{"compound": "glassy Ga2O3", "system": "Ga atom (neighbours O at 1.84, 1.84 and 1.86 Å; H at 1.56 Å; nearest metal Ga at 3.04 Å; 1.56 Å from the defect) at an O vacancy holding one H (charge 0; as H on metal; the missing O was bonded to 4 Ga; nearest metals Ga at 1.7 Å, Ga at 2.2 Å, Ga at 2.2 Å, Ga at 2.3 Å and Ga at 3.4 Å)", "method": "HSE06 on r2SCAN geometries", "remark": "a learned potential made the glass; this form is never the stable one in HSE06", "net s spin on the atom (in its PAW sphere) [electrons]": 0.008, "net p spin on the atom (in its PAW sphere) [electrons]": 0.011, "net d spin on the atom (in its PAW sphere) [electrons]": 0.003}
{"compound": "low-density a-InGaZnO4 (ρ = 4.75 g/cm³)", "system": "Ga atom (neighbours O at 1.81, 1.86, 1.87 and 1.88 Å; nearest metal Zn at 3.00 Å; 4.55 Å from the defect) at an O vacancy (charge +1; the missing O was bonded to 2 In and 1 Zn; nearest metals In at 2.1 Å, Zn at 2.4 Å, Zn at 2.8 Å, Zn at 3.7 Å and Ga at 4.0 Å)", "method": "LAK on r2SCAN geometries", "remark": "a learned potential made the glass; this form is never the stable one in HSE06", "net s spin on the atom (in its PAW sphere) [electrons]": 0.004, "net p spin on the atom (in its PAW sphere) [electrons]": 0.006, "net d spin on the atom (in its PAW sphere) [electrons]": 0.002}